At the rev-vdW-DF2 level, rock-salt mercury sulfide in Fm-3m (initialized in the R3m phase) shows a ρ_calc of 9.122 g/cm³, a nearest-neighbor distance averaged over all atoms of 2.767 Å, a lattice parameter a of 5.533 Å and a minimum Hg–neighbor distance d_min of 2.767 Å. As measured, HgS (P3121) has a density of 8.09 g/cm³ (vermilion).

At the DFT (PBEsol) level, NaAuCl2 in Amm2 shows a ρ_calc of 5.593 g/cm³, a nearest-neighbor distance averaged over all atoms of 2.654 Å, a lattice parameter a of 3.868 Å, a unit-cell parameter b of 3.627 Å, a length of lattice vector c of 12.31 Å and an average distance from the Au site to its 5 nearest neighbors of 2.668 Å.